Simulation summary

PbHf$_5$C$_3$Ge$_3$ (P3m1) was studied in PET-MAD-S 1.6 (machine-learned potential), where its volume per atom equals 20.4 Å3/atom.